Computed values

compound & method & remark & transition level above valence band (+1/0) [eV] & transition level below conduction band (+1/0) [eV] & transition level relative to the vacuum level (+1/0) [eV] & transition level above valence band (0/-1) [eV] & transition level below conduction band (0/-1) [eV] & transition level relative to the vacuum level (0/-1) [eV] \\
\hline
Fe_Zr in free-standing monolayer 1T-ZrS2 & r2SCAN+rVV10+SOC & one charge is never the lowest in HSE06 (negative U); such values missed their lab check & 0.10 & 1.39 & -6.66 & 0.53 & 0.96 & -6.22 \\